Simulation summary

Q: What does r2SCAN+SOC give for HfZrGa intermetallic [P4/nmm]?
A: The N(E) within ~0.2 eV of E_F is 0.860 states/eV per atom.

Task: estimate the TM result for the rhodium copper germanide Rh2CuGe [Fm-3m].
Answer: N(E) within ~0.2 eV of E_F 0.391 states/eV per atom and Fermi-surface average of v_F 5.170 10⁵ m/s

Q: What does DFT-LDA give for In4BP2As3 [R3m]?
A: The N(E) within ~0.2 eV of E_F is 0.042 states/eV per atom.

Task: estimate the r2SCAN meta-GGA result for Zr2NbB6 [P6/mmm].
Answer: N(E) within ~0.2 eV of E_F 0.207 states/eV per atom

Task: estimate the AM05 result for Ti2Sn intermetallic [Cmmm].
Answer: N(E) within ~0.2 eV of E_F 1.120 states/eV per atom

Q: What does HISS give for W2GeSi3 [Amm2]?
A: The N(E) within ~0.2 eV of E_F is 0.053 states/eV per atom.

Q: What does HSE06 hybrid DFT give for Ti3Pt intermetallic [Pm-3n] (+1.5% shear deformation between [001] and [110])?
A: The N(E) within ~0.2 eV of E_F is 0.879 states/eV per atom, the energy difference ΔE with respect to the unstrained lattice is 0.550 meV per atom and the shear stress σ_s is 0.670 GPa.

Task: estimate the rVV10 result for NbS2 [R-3m] (at 1.5 GPa).
Answer: N(E) within ~0.2 eV of E_F 0.641 states/eV per atom and Fermi-surface average of v_F 4.149 10⁵ m/s

Task: estimate the WC result for hexagonal InFeO3 [P6_3/mmc] (under an applied pressure of 12 GPa) (remark: not the ground state).
Answer: N(E) within ~0.2 eV of E_F 0.687 states/eV per atom, spin polarization ratio near the Fermi energy -74.31 % and largest local spin magnetic moment μ_spin 2.358 μ_B

Task: estimate the AM05 result for MgCd [P4/mmm] (on the lattice of PdCd).
Answer: N(E) within ~0.2 eV of E_F 0.281 states/eV per atom, direction-averaged Drude plasma frequency 8.821 eV, unscreened plasma energy in the basal plane 8.479 eV, intraband plasma frequency ω_p (E ∥ c) 9.468 eV, mean ρ_0 × λ over crystal directions 8.702 10⁻¹⁶ Ω m² and ρλ perpendicular to the c-axis 9.379 10⁻¹⁶ Ω m²

Task: estimate the r2SCAN meta-GGA result for Mo2CuNi intermetallic [Pmm2] (in the Mo2IrNi lattice).
Answer: N(E) within ~0.2 eV of E_F 0.771 states/eV per atom, Fermi-surface average of v_F 3.187 10⁵ m/s, direction-averaged Drude plasma frequency 4.609 eV and mean ρ_0 × λ over crystal directions 10.71 10⁻¹⁶ Ω m²

Task: estimate the HISS result for MgSc2Pd3 intermetallic [P4/mmm] (remark: doubtful: it relaxed to a cell whose proportions differ from the given one's by over 8%).
Answer: N(E) within ~0.2 eV of E_F 0.444 states/eV per atom